Q: What does optB86b-vdW on r²SCAN geometries give for dissolved Ca in HfC (space group Fm-3m) (rich limits set by the pure elements or spontaneous vacancies, ignoring other compounds) (remark: the same calculation in r2SCAN missed its lab check; this route is in doubt)?
A: The equilibrium activation energy of diffusion by Hf vacancies, from its most stable site (Hf-rich) is 11.89 eV and the equilibrium activation energy of diffusion by Hf vacancies, from its most stable site (C-rich) is 10.47 eV.